ordered Hf0.5Zr0.5S2, nanosheet, -3% in-plane biaxial strain by PBE0@PBE → IP 7.07 eV